We ran DFT-PBEsol on NaRhS2 (space group P-3m1) (remark: without LO-TO splitting) and found that its ω_max(Γ) is 327 cm-1.

When cubic Ru2LiSi (space group Fm-3m) is calculated with DFT-HSE06, the formation enthalpy is -0.38 eV atom⁻¹.

When Lu2BiSbO8 (space group C2) is calculated with SevenNet-l3i5 (machine-learned potential), the shear sound speed (polycrystalline) is 2.607 km/s and the ΘD (elastic) is 372.6 K.

We ran DFT-HSE06 on monoclinic ZnCd2O3 (space group Cc) (pressure: 5 GPa) and found that its cell volume per atom is 14.1 Å³/atom.